Within DD-PBE0 on HSE06 geometries, C on Si's site next to vanadium (V, which isn't a vacancy) on Si's site in 4H-SiC (P63mc) (4H polytype, charge -1, spin 1, on the quasi-cubic site of Si and the quasi-cubic site of Si, about C1 symmetry, nucleus: Si with 4 C at 1.83 to 1.90 Å, 3.11 Å from the atom with the most spin) is found to have an atomic spin population (Voronoi partitioning) of 0.011 electrons. An Os-on-Ti substitution (Os_{Ti}) in tetragonal strontium titanate (charge -1, spin 1/2, about C4h symmetry, nucleus: Ti with 6 O at 1.90 to 1.99 Å, 3.89 Å from the atom with the most spin, mean of 4 alike) was studied in PBEsol on HSE06 geometries (remark: some of the distortion may be the host's own), where its atomic spin population (Voronoi partitioning) equals 0.016 electrons. Within HSE06, a Pb-on-Al substitution (Pb_{Al}) in alpha-alumina (R-3c) (charge 0, spin 1/2, about C3 symmetry, nucleus: Pb with 6 O at 2.10 to 2.33 Å, part of the defect and with the most spin) is found to have an atomic spin population (Voronoi partitioning) of 0.340 electrons, a s-orbital spin population in the atom's PAW sphere of 0.340 electrons, a local p-channel spin population (PAW-sphere projection) of -0.017 electrons and a d contribution to the site's PAW-sphere spin magnetisation of 0.004 electrons. Ga on Al's site next to a vacancy of N in wurtzite AlN (P63mc) (charge +2, spin 1/2, about Cs symmetry, nucleus: Al with 4 N at 1.87 to 1.91 Å, 3.02 Å from the atom with the most spin, mean of 2 alike) was studied in DD-PBE0 on HSE06 geometries, where its atomic spin population (Voronoi partitioning) equals 0.004 electrons. The Nb-La pair (Nb_{Hf}–La_{Hf}) in monoclinic hafnium oxide (P21/c) (charge +2, spin 1, about C1 symmetry, nucleus: Nb with 7 O at 1.87 to 2.27 Å, part of the defect, 7.77 Å from the atom with the most spin) was studied in DD-PBE0 on HSE06 geometries, where its atomic spin population (Voronoi partitioning) equals 0.000 electrons. Within r2SCAN on HSE06 geometries, the Cu-Zr pair (Cu_{i}–Zr_{Si}) in α-quartz silica (P3221) (charge 0, spin 1/2, about C1 symmetry, nucleus: Zr with 4 O at 1.93 to 2.00 Å and 1 Cu at 2.61 Å, part of the defect, 2.61 Å from the atom with the most spin) (remark: this charge is never the stable one) is found to have an atomic spin population (Voronoi partitioning) of 0.204 electrons. The Si-Bi pair (Si_{i}–Bi_{Si}) in diamond cubic silicon (charge 0, spin 1/2, about Cs symmetry, nucleus: Si with 4 Si at 2.29 to 2.45 Å and 1 Bi at 3.06 Å, part of the defect, 3.06 Å from the atom with the most spin) was studied in PBEsol on HSE06 geometries, where its atomic spin population (Voronoi partitioning) equals 0.048 electrons. An Ir-on-Si substitution (Ir_{Si}) in β-silicon nitride (P63/m) (charge 0, spin 1/2, about Cs symmetry, nucleus: Si with 4 N at 1.71 to 1.76 Å, 2.97 Å from the atom with the most spin, mean of 2 alike) was studied in r2SCAN on HSE06 geometries, where its atomic spin population (Voronoi partitioning) equals 0.006 electrons. A Rh-on-Ge substitution (Rh_{Ge}) in rutile germanium dioxide (charge +1, spin 1, about D2h symmetry, nucleus: Rh with 6 O at 1.91 to 1.92 Å, part of the defect and with the most spin) was studied in r2SCAN on HSE06 geometries, where its atomic spin population (Voronoi partitioning) equals 0.998 electrons. Sn on C's site next to a vacancy of C in C (Fd-3m) (charge +1, spin 1/2, about C2h symmetry, nucleus: C with 4 C at 1.51 to 1.55 Å, 1.51 Å from the atom with the most spin, mean of 2 alike) was studied in r2SCAN on HSE06 geometries, where its atomic spin population (Voronoi partitioning) equals -0.001 electrons. Within HSE06, Pt on Hf's site in HfZrO4 (Pc) (polar orthorhombic phase, Hf and Zr in alternate (001) planes, charge -1, spin 1/2, about C1 symmetry, nucleus: Zr with 7 O at 2.03 to 2.28 Å, 3.22 Å from the atom with the most spin) is found to have an atomic spin population (Voronoi partitioning) of -0.003 electrons and a d contribution to the site's PAW-sphere spin magnetisation of -0.002 electrons. An Ir-on-Ti substitution (Ir_{Ti}) in rutile (titanium dioxide) (charge +2, spin 3/2, about D2h symmetry, nucleus: Ti with 6 O at 1.93 to 2.06 Å, 3.63 Å from the atom with the most spin, mean of 4 alike) was studied in DD-PBE0 on HSE06 geometries, where its atomic spin population (Voronoi partitioning) equals 0.002 electrons.